DFT results

Formula & Space group & System & Method & Remark & Result \\
\hline
NiZnSn₂ & P3̄m1 & -3% biaxial strain in the (0001) plane & r2SCAN & doubtful & energy relative to the unstrained cell 19.94 meV/atom \\
Ge₃Sn & R3m & +3% uniaxial strain along [11-20] & SevenNet-l3i5 (machine-learned potential) & - & energy relative to the unstrained cell 3.645 meV/atom; uniaxial stress, positive in tension 1.450 GPa \\